Formula; Space group; Method; Result
CrVO4-type titanium(III) orthophosphate; -; r2SCAN+U shifted to the HSE06 gap; "n_∞ 1.81; ion-clamped dielectric constant 3.28; refractive index at 589 nm 1.84; optical birefringence (λ → ∞) 0.124; birefringence at a wavelength of 589 nm 0.137; ν_d 36"
orthorhombic Cs2TiO(P2O7); P2_12_12_1; r2SCAN shifted to the HSE06 gap; "n_∞ 1.62; ion-clamped dielectric constant 2.62; refractive index at 589 nm 1.63; optical birefringence (λ → ∞) 0.063; birefringence at a wavelength of 589 nm 0.066; ν_d 54"
monoclinic BiGa2BO6; C2/c; r2SCAN shifted to the HSE06 gap + spin-orbit coupling; "n_∞ 2.02; ion-clamped dielectric constant 4.07; refractive index at 589 nm 2.08; optical birefringence (λ → ∞) 0.095; birefringence at a wavelength of 589 nm 0.100; ν_d 22"
Rb2Al2As2O7; P-3m1; r2SCAN shifted to the HSE06 gap; "n_∞ 1.67; ion-clamped dielectric constant 2.78; refractive index at 589 nm 1.69; optical birefringence (λ → ∞) 0.051; birefringence at a wavelength of 589 nm 0.057; ν_d 40"
C4H6ClLiN2; Pca21; r2SCAN+rVV10 shifted to the HSE06 gap; "n_∞ 1.56; ion-clamped dielectric constant 2.43; refractive index at 589 nm 1.58; optical birefringence (λ → ∞) 0.186; birefringence at a wavelength of 589 nm 0.198; ν_d 47"
Sn2IF3; C2221; r2SCAN shifted to the HSE06 gap; "n_∞ 2.13; ion-clamped dielectric constant 4.53; refractive index at 589 nm 2.25; optical birefringence (λ → ∞) 0.124; birefringence at a wavelength of 589 nm 0.170; ν_d 12"
rhombohedral RbAg2Be2F7; R32; r2SCAN shifted to the HSE06 gap; "n_∞ 1.50; ion-clamped dielectric constant 2.26; refractive index at 589 nm 1.52; optical birefringence (λ → ∞) 0.021; birefringence at a wavelength of 589 nm 0.022; ν_d 53"
tetragonal Cs4Pb3Cl10; I4/mmm; r2SCAN+rVV10 shifted to the HSE06 gap; "n_∞ 1.87; ion-clamped dielectric constant 3.48; refractive index at 589 nm 1.95; optical birefringence (λ → ∞) 0.019; birefringence at a wavelength of 589 nm 0.039; ν_d 12"
monoclinic Pb3VBr2Cl6; C2/m; r2SCAN+U+rVV10 shifted to the HSE06 gap; "n_∞ 2.05; ion-clamped dielectric constant 4.19; refractive index at 589 nm 2.12; optical birefringence (λ → ∞) 0.112; birefringence at a wavelength of 589 nm 0.132; direct absorption edge (α = 1 μm⁻¹) 3.29 eV"
monoclinic K2TlLaO4; P2/m; r2SCAN shifted to the HSE06 gap; "n_∞ 2.01; ion-clamped dielectric constant 4.04; refractive index at 589 nm 2.11; optical birefringence (λ → ∞) 0.135; birefringence at a wavelength of 589 nm 0.155; direct absorption edge (α = 1 μm⁻¹) 2.68 eV"
triclinic C14H13Cl2NO4; P-1; r2SCAN+rVV10 shifted to the HSE06 gap; "n_∞ 1.71; ion-clamped dielectric constant 2.93; refractive index at 589 nm 1.74; optical birefringence (λ → ∞) 0.242; birefringence at a wavelength of 589 nm 0.270; ν_d 31"
orthorhombic Rb2Fe2O(AsO4)2; Pnma; r2SCAN+U shifted to the HSE06 gap; "n_∞ 1.79; ion-clamped dielectric constant 3.20; refractive index at 589 nm 1.84; optical birefringence (λ → ∞) 0.052; birefringence at a wavelength of 589 nm 0.069; ν_d 21"